Within TM, a (100)-oriented film of InScSr (thickness t ≈ 7 Å (ordered-cell indices), Mg substitution at the outermost In sites) is found to have a density of electronic states g(E) within roughly 0.2 eV on either side of the Fermi level of 1.334 states/eV per atom. Within r2SCAN+D3(BJ)-ATM, Se substituting for P in KMoPO5Cl in P4/nmm (1 in 4) is found to have a net spin magnetization integrated over the cell of 3 Bohr magnetons. a (010)-oriented Ag<sub>2</sub>Ba<sub>3</sub>Sn<sub>2</sub> surface in C2/m (12.4 Å slab) was studied in PBEsol, where its E<sub>vac</sub> − E<sub>F</sub> equals 2.76 eV. Within HSE06+D3(BJ), a 2D form of 1T''-vanadium(IV) telluride (2L) is found to have a theoretical band-gap energy of 0.00 eV.